amorphous Ga-Zn oxide (Ga:Zn = 1:2), O atom (neighbours Ga at 1.89 Å (which has 4 O), Ga at 1.90 Å (5 O), Zn at 2.01 Å (4 O), Zn at 2.45 Å (5 O)), defect-free, quenched sample 1, 1 eV broadening, energy scale calibrated to ZnO's measured peak by LAK with a full core hole on r²SCAN geometries (remark: not checked against measurements; a learned potential made the glass) => oxygen K-edge photoabsorption cross section at peak 1 of 3 1.02 Mb, O K-edge XANES peak height (absolute cross section, 2nd of 3 peaks) 0.84 Mb, O K-edge XANES intensity at the top of peak 3 of 3 (as a cross section) 0.31 Mb
Nb atom inserted into amorphous Ta4N, starting positions at the largest voids, after relaxation, mean over sites by r2SCAN meta-GGA (remark: a learned potential made the glass) => Bader charge of Nb at the transition state of the easiest hop 0.44 e, Bader volume of Nb at the saddle point of the lowest-barrier hop 16.5 Å³, local magnetic moment of Nb at the transition state of the lowest-barrier jump 0 μB, closest-atom distance from Nb at the transition state of the lowest-barrier diffusion hop 2.28 Å
α-Si3N4 [P31c, No. 159], oxygen incorporated on the nitrogen sublattice, Wyckoff position 6c, coordinated by 3 Si at an average distance of 1.73 Å by DD-RSH-CAM (remark: this charge state isn't settled) => O–Si nearest-neighbour bond length for charge -3 1.82 Å, distance of the O atom from the lattice site, charge -3 1.60 Å
am-InGaZnO4, O vacancy (charge +1; the missing O was bonded to 2 In, 1 Ga and 1 Zn; nearest metals Zn at 2.2 Å, In at 2.2 Å, In at 2.4 Å, Ga at 2.8 Å and Zn at 3.2 Å) by HSE06 hybrid DFT (remark: not checked against measurements; a learned potential made the glass; it may ionize in a larger cell) => ΔE vs. the mean of the q+1 and q−1 charge states (state q never stable if ΔE > 0) 1.41 eV
ligand-exchange equilibrium [WO2(C3H2O4)(OH)(H2O)]⁻ + C3H4O4 ⇌ [WO2(C3H3O4)2(OH)]⁻ + H2O in water, ligand, in any protonation state: malonate by ωB97M-V/SMD//B3LYP-D4 with no outer waters (remark: not checked against measurements, and ωB97M-V/SMD's mean absolute error on binding constants is 9.3 log units) => log10(Keq) at T = 25 °C -1.1, standard-state reaction Gibbs free energy (25 °C) 6.5 kJ mol⁻¹
amorphous In-Ga-Zn oxide (In:Ga:Zn = 1:1:4), O atom (bonded to 2 Ga and 1 Zn; 1.82 Å from the defect) at interstitial H (charge -1; as a hydroxyl; nearest metals Ga at 2.4 Å, Ga at 2.6 Å, Ga at 2.6 Å, Zn at 2.7 Å and Zn at 2.8 Å) by r2SCAN meta-GGA (remark: such values missed their lab check; a learned potential made the glass; it may ionize in a larger cell; metals trap two of the electrons, and in HSE06 such forms are almost never as stable as charge +1; includes a lasting rearrangement of the glass) => ¹⁷O QCC (C_Q) 4.63 MHz, electric-field-gradient (EFG) asymmetry η 0.32
(101)-oriented alpha-cristobalite SiO2 with 4.9 Q3 Si-OH surface sites per nm², band of the O-H stretch of hydrogen-bonded OH bonded to Hf and Si (one mode per cell) at the reacting site before the step O-HfCl3* + H2 → O-HfHCl2* + HCl (earlier: HfCl4 binds at O-H and loses Cl as HCl), A_cell = 1.6 nm² by r²SCAN+rVV10 (remark: not checked against measurements) => infrared band strength per cell for out-of-plane polarisation 0.2 km/mol
bare hexagonal La2O3(0001) surface, C atom (bonded to H and 2 C, and to La of the surface) of intact adsorbed acetylacetone (enol), coverage = 0.83/nm2 by r²SCAN ΔSCF on r²SCAN+rVV10 geometries (remark: its lab check passed, but had no case like this; at best metastable, as a reacted form is lower; a little less sure, as it converged slowly) => C 1s core-level binding energy (CLBE, from the surface's pre-adsorption vacuum level, aligned to one measured peak) 288.22 eV